Calculated properties

MnFeSn (space group Pnma, #62) by DFT (r2SCAN) -> mass density 7.90 g/cc, cohesive energy (E_coh) 3.66 eV/atom, Fermi-level density of states 0.393 per eV per atom
InGeSb (space group P3, #143) by r2SCAN+rVV10 -> mass density 5.62 g/cc, signed distance to the hull of all other phases (positive above) 46 meV/atom, cohesive energy (E_coh) 3.26 eV/atom, Fermi-level density of states 0.06 per eV per atom
PdH (space group Fm-3m) by DFT (r2SCAN) -> mass density 10.34 g/cc, signed distance to the hull of all other phases (positive above) 51 meV/atom, cohesive energy (E_coh) 3.28 eV/atom, Fermi-level density of states 0.22 per eV per atom; vs experiment: cohesive energy 3.29 eV per atom
GaMo2O6 (space group P42/mnm, #136) by DFT (r2SCAN) -> mass density 6.24 g/cc, signed distance to the hull of all other phases (positive above) 39 meV/atom, cohesive energy (E_coh) 5.53 eV/atom, Fermi-level density of states 0.07 per eV per atom
Ba5(BO3)3Cl (space group C2221, #20) by DFT (r2SCAN) -> mass density 4.82 g/cc, signed distance to the hull of all other phases (positive above) -14 meV/atom, cohesive energy (E_coh) 6.14 eV/atom
Zn3O (space group C2) by DFT (r2SCAN) -> mass density 6.65 g/cc, signed distance to the hull of all other phases (positive above) 33 meV/atom, cohesive energy (E_coh) 2.60 eV/atom, Fermi-level density of states 0.11 per eV per atom
BiNbSb2Te6 (space group P-1, #2) by r2SCAN+rVV10 -> mass density 6.80 g/cc, signed distance to the hull of all other phases (positive above) 43 meV/atom, cohesive energy (E_coh) 3.24 eV/atom, Fermi-level density of states 0.04 per eV per atom
HfInGa2 (space group I4/mmm, #139) by DFT (r2SCAN) -> mass density 9.62 g/cc, cohesive energy (E_coh) 3.85 eV/atom, Fermi-level density of states 0.304 per eV per atom
LiVN2 (space group Pna21, #33) by DFT (r2SCAN) -> mass density 3.18 g/cc, cohesive energy (E_coh) 4.97 eV/atom
Sc4Fe2NiBe (space group R-3m, #166) by DFT (PBEsol) -> mass density 4.85 g/cc, signed distance to the hull of all other phases (positive above) 67 meV/atom, Fermi-level density of states 0.76 per eV per atom
bismuthyl fluoride (BiOF) (space group P4122, #91) by DFT (r2SCAN) -> mass density 6.72 g/cc, signed distance to the hull of all other phases (positive above) 116 meV/atom; vs experiment: BiOF (zavaritskite, P4/nmm): density 9.21 g/cm³ (calculated from X-ray cell)
Cu2WO6 (space group P21, #4) by DFT (r2SCAN) -> mass density 6.67 g/cc, signed distance to the hull of all other phases (positive above) 51 meV/atom, cohesive energy (E_coh) 4.97 eV/atom